| Formula | Space group | System | Theory | Remark | Result |
|---|---|---|---|---|---|
| OH-terminated α-cristobalite SiO2(101) bearing 4.9 single Si–OH groups per square nanometer | - | O atom (in C4H10AlO4; bonded to C and O) of the adsorbed product of the step O-AlMe(OiPr)* + O3 → O-AlMe(OCMe2-OOOH)* (earlier: AlMe2(OiPr) monomer binds at O-H and loses Me as CH4), at a coverage of 0.61/nm² | r2SCAN+rVV10 | the product may have lower forms | O-C bond distance 1.44 angstrom; length of the O–O bond 1.44 angstrom; vertical position with respect to the top non-H surface atom prior to adsorption 2.4 angstrom |
| volume self-diffusion in rhodium | - | - | RPBE | the same calculation in r2SCAN missed its lab check | formation energy of a Rh vacancy, E_f^vac 1.70 eV; E_f(Rh_i) 6.00 eV |
| a-Si3N4 with 4.3 NH2/nm² and 4.3 NH/nm² | - | reaction N-H* + MoO2Cl2 → N-MoO2Cl* + HCl at a full inhibitor layer of benzenethiol (bound by PhSH + NH2* → C6H5S* + NH3; 3.4 per nm²), 1.16 nm² supercell, gas pressure 10 Pa | transition-state theory on optB88-vdW//r2SCAN+rVV10 | not checked against measurements; its edge-sharing tetrahedra may be unusually reactive; one patch of a glass that a learned potential made; the slab has a lower form; with estimated vibrations | log10 of the site-normalized net reaction rate in s⁻¹ at 250 °C, with competing channels neglected -7.5; log10 of the site-normalized net reaction rate in s⁻¹ at 400 °C, with competing channels neglected -6.0; log10 of the site-normalized net reaction rate in s⁻¹ at 550 °C, with competing channels neglected -4.9 |
| Be12Co | No. 139 | relaxed using the r2SCAN functional | HSE06 | - | ρ₀λ product along a (constant mean free path approximation) 21.1 ×10⁻¹⁶ Ω m²; (ρ₀λ)_c, constant mean free path 19.6 ×10⁻¹⁶ Ω m²; resistivity-mean free path product ρλ in the constant-λ approximation (from the orientationally averaged conductivity) 20.6 ×10⁻¹⁶ Ω m² |
| amorphous indium gallium zinc oxide with an atomic ratio of In:Ga:Zn = 1:3:2 | - | O atom (bonded to 3 Ga at 1.84 to 1.89 Å), defect-free, melt-quenched sample 5 | r2SCAN with semicore states | such values missed their lab check; a learned potential made the glass | C_Q (e²qQ/h) of ¹⁷O 5.36 MHz |
| elementary step CCN* + * → C2* + N* on Ru(0001) | - | - | harmonic transition-state theory on optB88-vdW//rev-vdW-DF2 | the same calculation in rev-vdW-DF2 missed its lab check on barriers | log10 k_fwd (s⁻¹) at 200 °C -1.0; log10 k_fwd (s⁻¹) at 300 °C 1.2; log10 k_fwd (s⁻¹) at 400 °C 2.8; log₁₀(k_−1/s⁻¹), reverse step, per site with θ = 1 for each reacting adsorbate, T = 300 °C -4.3 |
| the gas-phase reaction AlCl2(NiPr2) → AlCl2 + NiPr2 | - | - | CCSD(T)//PBE0-D3(BJ) | not checked against measurements | bond dissociation enthalpy at 298 K 387.0 kJ mol⁻¹ |
| OZn | - | oxygen divacancy (V_O–V_O), charge +1, spin 1/2, about C1 symmetry, nucleus: Zn with 3 O at 1.93 to 1.94 Å, 3.35 Å from the atom with the most spin | PBEsol on HSE06 geometries | this charge is never the stable one | quadrupole coupling constant of ⁶⁷Zn 45.3 MHz; Voronoi spin population of the atom 0.132 electrons |
| ferroelectric orthorhombic HfO2 | - | Si dopant on a Hf site (Si_Hf), μi = μi(pure element) for every species | rev-vdW-DF2 with HSE06 band edges | not checked against measurements | formation energy (EF = Eg/2) 4.58 eV; favoured charge state with the Fermi energy at the middle of the band gap 0.00 e |
| wurtzite GaN | P63mc | Pb on Ga's site, with the pure elements as reservoirs | r2SCAN with HSE06 band edges | not checked against measurements | formation energy (EF = Eg/2) 3.65 eV; favoured charge state with the Fermi energy at the middle of the band gap 1 e |
| gaseous pyrrole | - | C atom (bonded to H, N and C; one of 2 alike), one molecule in free space | r2SCAN ΔSCF on r2SCAN+rVV10 geometries | - | C 1s XPS binding energy on the vacuum scale with single-line experimental calibration 290.76 eV; C 1s XPS peak shift in binding energy, referenced to C with 4 bonded H neighbours in CH4 vapour -0.08 eV; C 1s initial-state shift vs. C bound to 4 H in CH4(g) 1.06 eV; C 1s core-level shift minus its initial-state part, relative to C bonded to 4 H in gas-phase CH4 -1.14 eV |
| gas-phase reaction Cu(acac)(CNMe) → Cu(acac) + CNMe | - | CNMe: methyl isocyanide, acac: acetylacetonato | ωB97M(2)//PBE0-D3(BJ) | this method missed its lab check | bond dissociation enthalpy at 298 K 191.5 kJ mol⁻¹ |